Task: estimate the r2SCAN result for ScHf₂Ni₄Ge₄ in Immm, No. 71.
Answer: small-sphere absorption in water over the 400–700 nm range 12 μm²/μm³ and small-sphere absorption in water over the 700–1350 nm range 4.1 μm²/μm³

Task: estimate the r2SCAN result for CaAuScSe3 in P21/m.
Answer: small-sphere absorption in water over the 400–700 nm range 6.7 μm²/μm³ and small-sphere absorption in water over the 700–1350 nm range 1.8 μm²/μm³

Task: estimate the r2SCAN result for Pt₂Cu₂Au₃ in P1̄, No. 2.
Answer: small-sphere absorption in water over the 400–700 nm range 19 μm²/μm³ and small-sphere absorption in water over the 700–1350 nm range 4.5 μm²/μm³

Q: What does r2SCAN give for TiNbAl₂ in P4/mmm, No. 123?
A: The small-sphere absorption in water over the 400–700 nm range is 16 μm²/μm³ and the small-sphere absorption in water over the 700–1350 nm range is 5.6 μm²/μm³.

Task: estimate the r2SCAN result for Y₄AsP₂S in P2/m, No. 10.
Answer: small-sphere absorption in water over the 400–700 nm range 9.7 μm²/μm³ and small-sphere absorption in water over the 700–1350 nm range 15 μm²/μm³

Task: estimate the r2SCAN result for Zr₂Au₃Al₂ in C2/m, No. 12.
Answer: small-sphere absorption in water over the 400–700 nm range 15 μm²/μm³ and small-sphere absorption in water over the 700–1350 nm range 4.0 μm²/μm³

Task: estimate the r2SCAN result for La₂Zn₃Sn₃ in Pmmm, No. 47.
Answer: small-sphere absorption in water over the 400–700 nm range 17 μm²/μm³ and small-sphere absorption in water over the 700–1350 nm range 3.9 μm²/μm³

Task: estimate the r2SCAN result for W₃Al₈ in C2/m, No. 12.
Answer: small-sphere absorption in water over the 400–700 nm range 5.9 μm²/μm³ and small-sphere absorption in water over the 700–1350 nm range 2.1 μm²/μm³

Task: estimate the r2SCAN result for Ba₂RhPd₃Sn₄ in P4̄m2, No. 115.
Answer: small-sphere absorption in water over the 400–700 nm range 32 μm²/μm³ and small-sphere absorption in water over the 700–1350 nm range 5.5 μm²/μm³

Task: estimate the r2SCAN result for Ti₃ZnB₄ in Pmmm, No. 47.
Answer: small-sphere absorption in water over the 400–700 nm range 13 μm²/μm³ and small-sphere absorption in water over the 700–1350 nm range 4.5 μm²/μm³

Task: estimate the r2SCAN result for Ca₂Ir₂Zn₃ in C2/m, No. 12.
Answer: small-sphere absorption in water over the 400–700 nm range 22 μm²/μm³ and small-sphere absorption in water over the 700–1350 nm range 6.1 μm²/μm³

Task: estimate the r2SCAN result for Sc₃Pd₁₂Bi in P4/mmm, No. 123.
Answer: small-sphere absorption in water over the 400–700 nm range 9.9 μm²/μm³ and small-sphere absorption in water over the 700–1350 nm range 4.5 μm²/μm³

Q: What does r2SCAN give for AgSn₂GeSe₄ in P2/m, No. 10?
A: The small-sphere absorption in water over the 400–700 nm range is 11 μm²/μm³ and the small-sphere absorption in water over the 700–1350 nm range is 3.5 μm²/μm³.

Q: What does r2SCAN give for MgNi₂Al₂ in P4/mbm, No. 127?
A: The small-sphere absorption in water over the 400–700 nm range is 15 μm²/μm³ and the small-sphere absorption in water over the 700–1350 nm range is 5.8 μm²/μm³.

Task: estimate the r2SCAN result for HfRu3Ga2 in P-3m1.
Answer: small-sphere absorption in water over the 400–700 nm range 10 μm²/μm³ and small-sphere absorption in water over the 700–1350 nm range 7.0 μm²/μm³

Q: What does r2SCAN give for NiPt₅Zn₆ in P2/m, No. 10?
A: The small-sphere absorption in water over the 400–700 nm range is 19 μm²/μm³ and the small-sphere absorption in water over the 700–1350 nm range is 5.7 μm²/μm³.

Q: What does r2SCAN give for BaPd3Zn9 in C2/m?
A: The small-sphere absorption in water over the 400–700 nm range is 21 μm²/μm³ and the small-sphere absorption in water over the 700–1350 nm range is 3.7 μm²/μm³.

Task: estimate the r2SCAN result for Mg4Rh7As6 in Im-3m.
Answer: small-sphere absorption in water over the 400–700 nm range 14 μm²/μm³ and small-sphere absorption in water over the 700–1350 nm range 4.7 μm²/μm³

Q: What does r2SCAN give for Ti₄IrN₂ in Cmcm, No. 63?
A: The small-sphere absorption in water over the 400–700 nm range is 14 μm²/μm³ and the small-sphere absorption in water over the 700–1350 nm range is 4.6 μm²/μm³.

Task: estimate the r2SCAN+rVV10 result for Mn2Se3 in R-3m.
Answer: small-sphere absorption in water over the 400–700 nm range 24 μm²/μm³ and small-sphere absorption in water over the 700–1350 nm range 9.2 μm²/μm³

Q: What does r2SCAN give for CaMg3Rh in P21/m?
A: The small-sphere absorption in water over the 400–700 nm range is 24 μm²/μm³ and the small-sphere absorption in water over the 700–1350 nm range is 4.0 μm²/μm³.

Q: What does r2SCAN give for Mg6RhAg2 in P-3m1?
A: The small-sphere absorption in water over the 400–700 nm range is 15 μm²/μm³ and the small-sphere absorption in water over the 700–1350 nm range is 4.6 μm²/μm³.

Task: estimate the r2SCAN result for La2CuAu3 in Pmm2.
Answer: small-sphere absorption in water over the 400–700 nm range 30 μm²/μm³ and small-sphere absorption in water over the 700–1350 nm range 4.2 μm²/μm³

Q: What does r2SCAN give for CrMn₂Rh in P4/mmm, No. 123?
A: The small-sphere absorption in water over the 400–700 nm range is 12 μm²/μm³ and the small-sphere absorption in water over the 700–1350 nm range is 4.9 μm²/μm³.

Q: What does r2SCAN give for Ru2TaGe in I4/mmm?
A: The small-sphere absorption in water over the 400–700 nm range is 3.8 μm²/μm³ and the small-sphere absorption in water over the 700–1350 nm range is 2.9 μm²/μm³.

Q: What does r2SCAN give for BaZn₃Ga₂ in C2/m, No. 12?
A: The small-sphere absorption in water over the 400–700 nm range is 9.6 μm²/μm³ and the small-sphere absorption in water over the 700–1350 nm range is 4.0 μm²/μm³.

Q: What does r2SCAN give for Zr₂Ni₉Sn in P4/mmm, No. 123?
A: The small-sphere absorption in water over the 400–700 nm range is 11 μm²/μm³ and the small-sphere absorption in water over the 700–1350 nm range is 2.4 μm²/μm³.

Task: estimate the r2SCAN result for Ag₃Zn₄Ga₂ in P3m1, No. 156.
Answer: small-sphere absorption in water over the 400–700 nm range 7.7 μm²/μm³ and small-sphere absorption in water over the 700–1350 nm range 1.8 μm²/μm³

Task: estimate the r2SCAN result for NiCuZnGa in F4̄3m, No. 216.
Answer: small-sphere absorption in water over the 400–700 nm range 20 μm²/μm³ and small-sphere absorption in water over the 700–1350 nm range 5.1 μm²/μm³

Q: What does r2SCAN give for ZrTaB2 in Amm2?
A: The small-sphere absorption in water over the 400–700 nm range is 14 μm²/μm³ and the small-sphere absorption in water over the 700–1350 nm range is 4.9 μm²/μm³.

Task: estimate the r2SCAN result for Ni8GaSb2 in C2/m.
Answer: small-sphere absorption in water over the 400–700 nm range 21 μm²/μm³ and small-sphere absorption in water over the 700–1350 nm range 4.9 μm²/μm³

Q: What does r2SCAN give for ScZr₃C₂S₂ in P3m1, No. 156?
A: The small-sphere absorption in water over the 400–700 nm range is 18 μm²/μm³ and the small-sphere absorption in water over the 700–1350 nm range is 6.9 μm²/μm³.